{"compound": "trigonal CoCuSn2 (10-10)", "space_group": "No. 164", "system": "slab thickness = 3.4 Å", "method": "r2SCAN", "workfunction [eV]": 4.54}
{"compound": "orthorhombic Mg4La2PtAg (110)", "space_group": "No. 38", "system": "slab thickness = 9.7 Å", "method": "r2SCAN+D3(BJ)", "workfunction [eV]": 3.46}
{"compound": "tetragonal BaLa2O2 (101)", "space_group": "No. 139", "system": "slab thickness = 12.2 Å", "method": "r2SCAN-L", "workfunction [eV]": 2.26}
{"compound": "monoclinic CoPt3Ni2 (100)", "space_group": "No. 12", "system": "slab thickness = 19.4 Å", "method": "r2SCAN+rVV10", "workfunction [eV]": 5.11}
{"compound": "Co3Si", "space_group": "I4/mmm", "system": "(100) surface, 7.1 Å film", "method": "optB86b-vdW", "workfunction [eV]": 4.99}
{"compound": "tetragonal TaNiAl2 (110)", "space_group": "No. 123", "system": "slab thickness = 8.0 Å", "method": "r2SCAN", "workfunction [eV]": 4.41}
{"compound": "rhombohedral Ti2Pt3Zn2 (0001)", "space_group": "No. 166", "system": "slab thickness = 6.6 Å", "method": "r2SCAN+SOC", "workfunction [eV]": 4.50}
{"compound": "Sc2Ir3Ga", "space_group": "P-3m1", "system": "(10-10) surface, 3.8 Å film", "method": "PBEsol", "workfunction [eV]": 3.15}
{"compound": "GdPdBi", "system": "thin film exposing the (110) face, thickness ≈ 12 Å", "method": "r2SCAN", "workfunction [eV]": 3.62}
{"compound": "ZrPtSSe3", "system": "Y substituting for Zr in a sheet, 1 in 6", "method": "BLYP", "remark": "doubtful", "workfunction [eV]": 5.39}
{"compound": "orthorhombic Bi2InSbTe6 (010)", "space_group": "No. 44", "system": "slab thickness = 12.7 Å", "method": "r2SCAN", "remark": "doubtful: the cells may differ in a second way, such as a distortion that only some of them made, so their differences needn't come from the stated change", "workfunction [eV]": 4.41}
{"compound": "tetragonal ZrAu2Al2 (100)", "space_group": "No. 129", "system": "slab thickness = 8.1 Å", "method": "r2SCAN+SOC", "workfunction [eV]": 4.57}
{"compound": "tetragonal Pd2Au2Al (110)", "space_group": "No. 139", "system": "slab thickness = 8.2 Å", "method": "r2SCAN", "workfunction [eV]": 4.89}
{"compound": "Mn2AlO6", "space_group": "P-31m", "system": "(10-10) surface, 12.2 Å film", "method": "PBEsol", "workfunction [eV]": 6.04}
{"compound": "TaWS3Te", "system": "two-dimensional crystal", "method": "PBEsol", "remark": "doubtful", "workfunction [eV]": 5.63}
{"compound": "TiV", "space_group": "P4/nmm", "system": "(001) surface, 19.3 Å film", "method": "LDA", "workfunction [eV]": 3.72}